{"formula": "ordered Ba0.75Ca0.25O", "sg": "Cmmm", "xc": "SOGGA", "enthalpy of formation [eV atom⁻¹]": -2.6}
{"formula": "AlCaSr2", "sg": "P4/mmm", "xc": "r2SCAN meta-GGA", "length of lattice vector a [Å]": 3.990, "c-axis length [Å]": 10.04, "mass density [g/cc]": 2.519, "mean nearest-neighbour (NN) spacing [Å]": 3.553}
{"formula": "Ga5In3Sb8", "sg": "P3m1", "xc": "HSE06 hybrid DFT", "calculated E_gap [eV]": 0.2}
{"formula": "Mg2STe3Zn2", "sg": "Pm", "xc": "DFT (PBEsol)", "average electron effective mass [m_e]": 0.12}
{"formula": "KLiTe2Zn", "sg": "Cm", "xc": "r2SCAN meta-GGA", "remark": "doubtful", "⟨ε_∞⟩": 5.468, "n_avg (long-wavelength limit, mean over directions)": 2.338}
{"formula": "ordered Mg0.8Zn0.2O", "sg": "I4/mmm", "case": "+2.4% biaxial strain in the (001) plane, other dimensions held", "xc": "r2SCAN meta-GGA", "elastic strain energy [meV per atom]": 12.19, "⟨σ_∥⟩ (tension positive) [GPa]": 8.465}
{"formula": "AsGa5P2Sb2", "sg": "R3m", "xc": "DFT (PBEsol)", "minimum optical phonon frequency ω_min at the Γ point (imaginary modes negative) [cm^-1]": 35.28, "direction-averaged lattice contribution to the thermal conductivity at 300 K [W/mK]": 16.12, "lattice thermal conductivity perpendicular to the c axis at 300 K [W/mK]": 18.63, "lattice thermal conductivity κ_L along c at 300 K [W/mK]": 11.09, "Tr(κ_L)/3 at 300 K with zero isotopic mass variance [W/mK]": 16.43}
{"formula": "HfO8TiW2", "sg": "Imm2", "case": "on the lattice of HfZr2TiO8", "xc": "HSE12", "calculated E_gap [eV]": 0.0}
{"formula": "Ag3BiSe4", "sg": "P-43m", "xc": "DFT (PBEsol)", "Poisson's ratio (Hill)": 0.428, "polycrystalline longitudinal sound velocity [km/s]": 3.192, "transverse sound velocity v_t of the polycrystalline aggregate [km/s]": 1.129, "Debye temperature (elastic) [K]": 126.8}
{"formula": "As2Ga4PSb", "sg": "I-4", "xc": "DFT-LDA", "hole effective mass m_h* harmonically averaged over directions [m_e]": 0.086}
{"formula": "Ba2CaGaO", "sg": "P4/mmm", "xc": "DFT (PBEsol)", "DOS near E_F (about ±0.4 eV) [states/eV per atom]": 0.517, "highest Gamma-point phonon wavenumber of the calculated cell [cm^-1]": 408.7}
{"formula": "Ba2Cl2O2Zn", "sg": "C2/m", "xc": "r2SCAN+D3(BJ)-ATM", "enthalpy of formation [eV atom⁻¹]": -2.6}
{"formula": "CoNi2Ta", "sg": "Fmmm", "xc": "HSE06 hybrid DFT", "calculated E_gap [eV]": 0.0}
{"formula": "AuMg4Tl", "sg": "I422", "xc": "DFT (PBEsol)", "enthalpy of formation [eV atom⁻¹]": -0.2}
{"formula": "MgMn2O8", "sg": "P-3m1", "xc": "optB88-vdW", "remark": "without LO-TO splitting", "highest-frequency Γ mode without LO–TO splitting [cm^-1]": 998}
{"formula": "alpha-titanium", "sg": "P6_3/mmc", "xc": "r2SCAN meta-GGA", "remark": "without LO-TO splitting", "highest-frequency Γ mode without LO–TO splitting [cm^-1]": 170}
{"formula": "pyrite-type N2Si", "case": "-1% uniaxial strain along [111]", "xc": "GFN1-xTB (tight binding)", "elastic strain energy [meV per atom]": 1.525, "applied uniaxial stress (σ > 0 for tension) [GPa]": -6.356}
{"formula": "CdCl6NaSc", "sg": "P3", "xc": "BLYP", "volume [Å³ per atom]": 24}
{"formula": "AlSbTi", "sg": "P4/nmm", "xc": "r2SCAN meta-GGA", "phonon contribution to the basal-plane electrical resistivity at 300 K [micro-ohm cm]": 29.76, "phonon-limited electrical resistivity ρ_c at 300 K [micro-ohm cm]": 83.33, "electron-phonon mass enhancement parameter λ": 0.691, "mean free path of electrons at 300 K [nm]": 3.454}
{"formula": "BaNi4Si4Sr3", "sg": "I4mm", "case": "+1.5% biaxial strain in the (100) plane", "xc": "HSEsol", "DOS near E_F (about ±0.4 eV) [states/eV per atom]": 0.514, "elastic strain energy [meV per atom]": 2.362, "⟨σ_∥⟩ (tension positive) [GPa]": 1.011}
{"formula": "Rb4AuBr3", "sg": "Cmmm", "case": "on the lattice of Cs4AuBr3", "xc": "vdW-DF-cx", "remark": "without LO-TO splitting", "highest-frequency Γ mode without LO–TO splitting [cm^-1]": 84}
{"formula": "MnRuZn4", "sg": "P4/mmm", "xc": "r2SCAN meta-GGA", "remark": "doubtful: it relaxed to a cell whose proportions differ from the given one's by over 8%", "transverse sound velocity v_t of the polycrystalline aggregate [km/s]": 2.314, "Debye temperature (elastic) [K]": 320.5}
{"formula": "Ge2Mo3V3", "sg": "R32", "xc": "DFT-LDA", "enthalpy of formation [eV atom⁻¹]": -0.4}
{"formula": "CdSe3TeZn3", "sg": "Cm", "case": "+3% uniaxial strain along [001], other dimensions held", "xc": "DFT (PBEsol)", "minimum optical phonon frequency ω_min at the Γ point (imaginary modes negative) [cm^-1]": 32.15}
{"formula": "InGa3PSb3", "sg": "Pmm2", "case": "on the lattice of InAl3PSb3", "xc": "r2SCAN meta-GGA", "mean nearest-neighbour (NN) spacing [Å]": 2.603, "mean distance d_avg of the 4 nearest atoms from the Ga site [Å]": 2.593}
{"formula": "MgCu2SiSe4", "sg": "I-42m", "xc": "HISS", "elastic stiffness coefficient c33 [GPa]": 81.09, "elastic stiffness coefficient c44 [GPa]": 36.73, "Poisson's ratio (Hill)": 0.316, "polycrystalline longitudinal sound velocity [km/s]": 4.645, "transverse sound velocity v_t of the polycrystalline aggregate [km/s]": 2.409, "Debye temperature (elastic) [K]": 286.3}
{"formula": "Ag3HfNaSe4", "sg": "P-43m", "xc": "PET-OMAD-S (machine-learned potential)", "minimum optical phonon frequency ω_min at the Γ point (imaginary modes negative) [cm^-1]": 34.90}
{"formula": "AuNiSrZn", "sg": "R3m", "xc": "PBEsol+DMFT", "largest long-lived d-shell local moment in the paramagnetic state [μB]": 0.074, "maximum equal-time d-shell moment [μB]": 0.893, "quasiparticle mass enhancement": 1.201}
{"formula": "Ni2Si2Y", "sg": "I4/mmm", "case": "+1% biaxial strain in the (110) plane", "xc": "PET-OMAD-S (machine-learned potential)", "remark": "without LO-TO splitting", "highest-frequency Γ mode without LO–TO splitting [cm^-1]": 380}
{"formula": "Cu3TaZn2", "sg": "P4/mmm", "xc": "MACE-MPA-0 (machine-learned potential)", "volume [Å³ per atom]": 14}
{"formula": "AsLaO3", "sg": "R3m", "xc": "SevenNet-0+D3(BJ) (machine-learned potential)", "enthalpy of formation [eV atom⁻¹]": -2.4}
{"formula": "Sn2CGe", "sg": "P63mc", "xc": "OFR2", "DOS near E_F (about ±0.2 eV) [states/eV per atom]": 0.194}